Computed values

At the r²SCAN level, an In atom (bonded to 6 O; 2.71 Å from the defect) at interstitial H (charge +1; as a hydroxyl; nearest metals In at 2.6 Å, In at 2.7 Å, In at 2.7 Å, In at 2.8 Å and In at 2.9 Å) in a-In-Zn-O (cation ratio In:Zn = 1:1) (remark: not checked against measurements; a learned potential made the glass; without the cell's charged background, about 0.2 eV higher per unit of positive charge; with the core hole its sign may differ) shows an initial-state contribution to the In 1s binding energy shift from the average over In atoms in the defect-free film of 0.04 eV and an initial-state In 1s core-level shift (CLS) from the same atom's binding energy in the pristine structure of -0.07 eV.

At the HSE06 level, P_Si + H near the HfO₂/Si(001) interface (d = 3.1 Å into Si, interface 1: upper Si(001)/HfO₂) (remark: one site in one model; shallow levels aren't counted; its depth differs with its charge) shows a charge state of lowest formation energy over the whole Si band gap of 2 e.

According to r²SCAN, Fe migration by the interstitial mechanism in MoP [P-6m2] (remark: not checked against measurements) has a migration energy along [001] of 1.52 eV, a migration energy for three-dimensional diffusion of 2.70 eV and a formation energy of the highest transition state for Fe migration, referenced to bulk Fe of 5.10 eV.

At the DD-PBE0 on HSE06 geometries level, the Al–N complex (Al_Si–N_O) in zirconium silicate [I4₁/amd] (charge +3, spin 1/2, about C1 symmetry, nucleus: Zr with 8 O at 2.08 to 2.65 Å, 3.44 Å from the atom with the most spin) shows a ⁹¹Zr quadrupole coupling constant C_Q of -42.8 MHz and an integrated spin magnetization in the atom's Voronoi volume of 0.012 electrons.

At the r2SCAN ΔSCF on r2SCAN+rVV10 geometries level, a Cl atom (in Cl5Si2; bonded to Si; accepting an H bond from O; one of 4 alike) of the adsorbed product of the step O-H* + Si2Cl6 → O-Si(SiCl3)Cl2* + HCl (SiCl3 = trichlorosilyl) on hydroxyl-terminated hexagonal La₂O₃(0001) with a surface OH density of 10.0 nm⁻² (θ = 0.83 nm⁻²) (remark: its lab check passed, but had no case like this; one of several forms of this termination; the surface is metastable, as it has a lower form; the product may have lower forms; a little less sure, as it converged slowly) shows a Cl 2p3/2 binding energy (referenced to the vacuum level of the adsorbate-free surface, calibrated to one measured line) of 203.10 eV.

According to HSE06, the Zr–Li complex (Zr_Si–Liᵢ) in α-quartz silica (overall spin moment 0 μB when the defect charge is +1, 1 μB when it is 0) has a configuration-coordinate difference ΔQ between the q = +1 and q = 0 equilibrium geometries of 2.99 amu^½ Å and a largest single-atom relaxation between charge states +1 and 0 of 0.26 Å.

At the HSE06 on r2SCAN geometries level, a Ga atom (neighbours O at 1.84, 1.89 and 1.90 Å; H at 1.53 Å; nearest metal Zn at 2.83 Å; 1.53 Å from the defect) at an O vacancy holding one H (charge +1; as H on metal; the missing O was bonded to 3 Ga; nearest metals Ga at 1.7 Å, Ga at 2.7 Å, Ga at 2.8 Å, Ga at 3.1 Å and Ga at 3.4 Å) in a-Ga-Zn-O (cation ratio Ga:Zn = 5:1) (remark: such values missed their lab check; a learned potential made the glass) shows a C_Q (e²qQ/h) of ⁷¹Ga of -30.5 MHz and a η_Q of 0.46.

At the RPBE on rescaled r2SCAN geometries level, a freestanding 0.55-nm-thick (001)-oriented thin film of hafnium disilicide [Cmcm] (3-atomic-layer-thick film) shows a g(E_F), electronic density of states per atom at the Fermi level of 0.531 states/(eV atom).

At the B3LYP-D4/C-PCM level, the transition state in the aqueous oxidation of the Si-Si bond of Si(SiH3)(OH)2-SiH3 (a cluster model of silicon) by H2O2 (no further explicit waters, etchant at 1 mol/L, one-step oxidation; at this point: 2 Si-O bonds form, Si-Si breaks, O-O breaks and H transfer) shows a distance between the central Si and the leaving Si of 2.480 Å, a modulus of the imaginary frequency ω_i of 534 1/cm, an incipient Si–O bond length of 1.956 Å and an angle between the incoming and leaving groups at the reaction center of 70 degrees.

According to LC-ωPBE-D3(BJ)/SMD//B3LYP-D4 with no outer waters, the aqueous conversion of [Bi(CH3N5)2(OH)2(H2O)]⁺ (roughly square pyramidal, singlet, ligand bound by 2 ring N, protonated at ring N ×2) to [Bi(CH2N5)(CH3N5)(OH)(H2O)3]⁺ (octahedral, singlet, ligand bound by 2 ring N, protonated at ring N) (balanced by liquid water; ligand, in any protonation state: 5-aminotetrazolate) (remark: not checked against measurements) has a standard-state Gibbs free energy change (25 °C) of 17.1 kJ mol⁻¹.

According to r2SCAN on HSE06 geometries, Hf-site Ni (Ni_Hf) in hafnon (hafnium silicate) (charge -2, spin 1, about C2v symmetry, nucleus: O with 1 Si at 1.61 Å, 1 Ni at 2.07 Å and 1 Hf at 2.18 Å, 2.07 Å from the atom with the most spin, mean of 2 alike) (remark: in a test radical the isotropic part was over 25% off the all-electron value) has an isotropic part of the ¹⁷O hyperfine tensor of -25.4 MHz and an anisotropic ¹⁷O hyperfine coupling constant b (A∥ = a + 2b) of -3.64 MHz.

According to HISS, an As dangling bond (backed by two Ga and one In) with Se in place of the As near the interface of Al2O3 on In0.5Ga0.5As(110) (0.6 Å into the In0.5Ga0.5As from interface 1, the upper (110) face of In0.5Ga0.5As against Al2O3) (remark: one site in one model; one charge is only metastable; the same calculation in HSE06 missed its lab check) has a +1/0 CTL relative to the In₀.₅Ga₀.₅As VBM of -0.04 eV.

At the optB86b-vdW level, ZrSSe (S-Zr-Se upward) on SnS₂, AbC AcB stacked heterobilayer (stacking listed bottom to top, anions in uppercase, layers strained to a common in-plane lattice constant) (remark: not checked against measurements) shows an out-of-plane potential difference (top minus bottom, in vacuum) of 33.4 mV, an interlayer shear frequency ω_S in the rigid-layer model of 14.4 1/cm and a rigid-layer compressional mode frequency of 33.1 1/cm.

According to HSE06, N on O's site near the interface of amorphous HfO2 on amorphous InGaZn4O7 (2.8 Å into the amorphous HfO2 from interface 2, at a site bonded to 3 Hf + 1 Zn, Fermi level at the VBM of amorphous InGaZn4O7, against N2 molecules and O2 molecules) (remark: one site in one model; not converged with the cell's size; not checked against measurements) has a formation energy of the defect with charge q = 0 of 5.12 eV and a formation energy of the defect with charge q = -1 of 6.88 eV.

At the r2SCAN on r2SCAN+rVV10 geometries level, a surface Cu atom (bonded to 6 Cu, and to 2 O of the adsorbate; 1.0 Å above the adsorbate-free surface's top heavy atom) beside the adsorbed product of the step O2 → O* + O* (O2 dissociates at its O-O bond) on bare Cu(111) slab (θ = 1.14 nm⁻²) (remark: the product may have lower forms) shows a ground-state q_Bader(Cu) of 0.65 e and a net Bader charge of the core-ionized copper atom, core-hole charge included of 1.11 e.

According to LAK on r2SCAN geometries, an O atom (bonded to 2 Ga and 1 Zn; 3.09 Å from the defect) at an O vacancy holding two H (charge 0; as two H on metals; the missing O was bonded to 1 In, 1 Ga and 2 Zn; nearest metals Zn at 1.9 Å, Zn at 2.0 Å, In at 2.2 Å, Ga at 2.3 Å and Ga at 3.6 Å) in amorphous In-Ga-Zn oxide (In:Ga:Zn = 1:4:1) (remark: such values missed their lab check; a learned potential made the glass; includes a lasting rearrangement of the glass) has a NQCC C_Q for ¹⁷O of 3.48 MHz.

At the transition-state theory on r2SCAN+rVV10 level, the reaction Si-H + H2S → Si-SH + H2 of one molecule with one Si-H bond in hydrogenated amorphous silicon carbide (a-SiC:H, 42 at.% H, Si₄₀C₄₄H₆₀ cell) (scissile bond 1.5 Å, one site picked for a low-lying TS, Si reaction center bound to 1 H and 3 C, departing H bound to 1 Si) (remark: not checked against measurements; the glass is a bond-switching model; no tunnelling or back reaction) shows a lg A at 900 °C (prefactor A in s⁻¹, incl. ZPVE contribution) of 13.1.

At the rev-vdW-DF2 level, *Mo(NH₃)P(PF₃) → *MoP(PF₃) + *NH₃ on β-Mo₂N(001) (Mo/N-terminated) shows a stretched Mo-N bond length in the TS geometry (bond breaking) of 2.85 Å, an absolute value of the transition-state imaginary frequency, frozen slab of 225 1/cm, a total net Bader charge of the adsorbed species in the TS geometry of -0.86 e and a zero-point energy contribution to the forward activation barrier of -0.06 eV.

At the PBEsol on r2SCAN geometries level, vacancy-mediated migration of Os in nickel monosilicide [Pnma] (Ni-site species + V_Ni pair, cell setting b < a < c, chemical-potential range cut off by elemental precipitation or spontaneous vacancies, stability against other compounds not imposed) (remark: the same calculation in r2SCAN missed its lab check; diffusion in real samples may be far faster) shows an activation energy of diffusion with equilibrium vacancies, Ni-rich of 5.02 eV and an activation energy of diffusion with equilibrium vacancies, Si-rich of 3.84 eV.

According to HSE06, Ga-site Re (Re_Ga) in gallium nitride (charge +1, spin 1/2, about Cs symmetry, nucleus: Re with 4 N at 1.93 to 2.04 Å, part of the defect and with the most spin) has an integrated spin magnetization in the atom's Voronoi volume of 0.738 electrons, a l = 0 projected spin population in the atom's PAW sphere of 0.009 electrons, a PAW-sphere p spin population of the atom of 0.001 electrons and an integrated d spin density inside the atomic PAW sphere of 0.747 electrons.

At the HSE06 level, the O–H complex (O_P–Hᵢ) in gallium phosphide (charge +1, spin 1/2, about Cs symmetry, nucleus: Ga with 4 P at 2.35 to 2.36 Å, 3.73 Å from the atom with the most spin, mean of 2 alike) (remark: this charge is never the stable one; the isotropic part lacks core polarization) shows a Fermi contact term for ⁶⁹Ga of 73.4 MHz and a Ga-69 dipolar hyperfine constant A_dip (A∥ = A_iso + 2A_dip) of 5.09 MHz.

According to r2SCAN on HSE06 geometries, the C–Mg complex (C_O–Mg_Ga) in monoclinic gallium(III) oxide (charge 0, spin 1/2, on the O site with 3 Ga at a mean 1.91 Å and the Ga site with 6 O at a mean 2.00 Å, about C1 symmetry, nucleus: Mg with 5 O at 1.98 to 2.10 Å, part of the defect, 2.74 Å from the atom with the most spin) (remark: the isotropic part lacks core polarization) has an A_iso(²⁵Mg) of -3.15 MHz and an anisotropic ²⁵Mg hyperfine coupling constant b (A∥ = a + 2b) of -0.69 MHz.

According to HISS, O interstitial near the amorphous HfO₂/amorphous InGaZnO₄ interface (in a-InGaZnO₄ 0.7 Å from interface 2, nearest neighbours 1 Hf + 1 In + 1 O when q = +1, 2 Hf + 1 In when q = -2) (remark: one site in one model; the same calculation in HSE06 missed its lab check) has an effective correlation energy U for defect charge q = 0 of 1.57 eV.

According to ωB97X-D3(BJ), the transition state of the gas-phase ligand exchange Sb(N(CH3)2)3 + Zn(C2H5)2 → Sb(N(CH3)2)2(C2H5) + Zn(N(CH3)2)(C2H5) (singlet path) has a Sb···N separation in the bond undergoing cleavage of 2.49 Å, a Mayer bond order of the breaking Sb–N bond of 0.38, a Zn···C separation in the bond undergoing cleavage of 2.95 Å, a Mayer bond order of the breaking Zn–C bond of 0.08, a d(Sb–C) of the forming bond of 2.24 Å and a Mayer bond index for the forming Sb-C bond of 0.89.

At the r2SCAN ΔSCF on HSE06 geometries level, an N atom (bonded to 1 Al at 1.91 Å and 3 Ga at 1.94 to 1.96 Å; 3.2 Å from the defect's centre; 4.1 Å into the Al0.25Ga0.75N from the interface at the N face (000-1) of GaN) at an N vacancy (charge +1; 4.1 Å into the Al0.25Ga0.75N from the interface at the N face (000-1) of GaN) in a stack of commensurately strained Al₀.₂₅Ga₀.₇₅N on (0001) GaN (remark: atoms' shifts narrowly missed their lab check; one small model of the interface; the alloy is an ordered stand-in; includes this model's interface dipole) shows an E_B(N 1s) − ⟨E_B⟩(N 1s inside defect-free GaN) of 0.32 eV.

At the r²SCAN level, Ge-site As (As_Ge) in rutile germania (overall spin moment 1 μB when the defect charge is 0, 0 μB when it is -1) (remark: one charge is never the lowest (negative U); one charge would lose its carrier to a band; this method missed its lab check) shows a (0/−1) CTL above the VBM of 2.56 eV and a (0/−1) CTL below the CBM of -0.06 eV.

At the RPBE//r2SCAN+rVV10 level, the reaction O-H* + Mg(EtCp)2 → O-Mg(EtCp)* + EtCpH (first ligand exchange) on hydroxylated α-Al₂O₃(0001), with 15.3 bridging OH per nm² (1.37 nm² surface cell) (remark: not checked against measurements) shows a reaction energy with reactants and products at infinite separation of -0.68 eV, an overall reaction energy at the most favourable site found (isolated reactants → isolated products) of -0.52 eV, a reaction energy from isolated reactants to adsorbed products (before desorption) of -0.03 eV and a ΔE_des (gaseous product) of -0.65 eV.

At the r2SCAN+rVV10 level, one Ar atom on free-standing monolayer 1H-WSe2 with one Se vacancy in the upper face (in its physisorption well on the upper side) shows a calculated electronic bandgap at the Gamma point (periodic sheet, 80 atoms) of 1.35 eV.

At the r2SCAN-D4//ωB97X-D3(BJ) level, Hf(CH₃O)(NH₂)₃ + NH₃ → Hf(NH₂)₄ + CH₃OH (gas-phase protonolysis) (remark: the same calculation in ωB97M-V missed its lab check on transition metals' reaction enthalpies) shows an enthalpy of reaction at 298 K of 78.9 kJ mol⁻¹.

At the LAK on r2SCAN geometries level, MgZnO2 (Pmc21) with Hf on 6.25% of the Mg sites (1.3×10²¹ cm⁻³) (ordered alloy, periodic array of neutral dopants, at the undoped r2SCAN lattice, no spin-orbit coupling) (remark: not checked against measurements) shows a folding-corrected band slope dE/dk at the Fermi surface relative to the undoped band's of 0.99, an unfolded spectral weight at the Fermi level of 91 %, a Hf contribution to the band at the Fermi level of 3.0 % and a projected weight of the undoped band on the atom to be replaced, at the Fermi surface of 0.6 %.

According to HSE06, Al-site Au (Au_Al) in ordered AlSb₀.₇₅As₀.₂₅ [P-43m] (alloy with an ordered atomic arrangement) has a free-to-bound emission linewidth at 300 K (hole capture in charge state -2) of 0.19 eV.

According to HSE06, Ce on Ti's site in cubic SrTiO3 [Pm-3m] has a shortest Ce–O separation, defect charge +2 of 2.10 Å, a magnitude of the Ce displacement from its lattice site for defect charge +2 of 0.18 Å, a shortest Ce–O separation, defect charge 0 of 2.13 Å and a magnitude of the Ce displacement from its lattice site for defect charge 0 of 0.00 Å.